First-principles data

LiAuF4 in C2/c
functional: r2SCAN
ΔE(VB1–VB2): 0.06 eV

NiThF₆ in Fm3̄m
functional: r²SCAN+U
η of the EFG at F: 0.00

Ba₂CaBiO₆ in Fm3̄m
functional: r2SCAN
volume: 16.2 Å³ per atom

LaMnZr₂N₄ in Cmcm
functional: r2SCAN
theoretical electronic band gap: 0.00 eV